DFT (r2SCAN) run on MgRhIrSi in F-43m finished: mean Bader charge (Mg) = 1.63 e, mean Bader charge (Rh) = -0.85 e, mean Bader charge (Ir) = -1.54 e, mean Bader charge (Si) = 0.77 e
DFT (r2SCAN) run on BaPdO2 in Cmcm finished: mean Bader charge (Ba) = 1.58 e, mean Bader charge (Pd) = 0.67 e, mean Bader charge (O) = -1.12 e
DFT (r2SCAN) run on KAsClF3 in P-1 finished: mean Bader charge (K) = 0.90 e, mean Bader charge (As) = 1.97 e, mean Bader charge (Cl) = -0.72 e, mean Bader charge (F) = -0.72 e
r2SCAN+rVV10 run on TaS4I in C2/c finished: mean Bader charge (Ta) = 1.94 e, mean Bader charge (S) = -0.45 e, mean Bader charge (I) = -0.13 e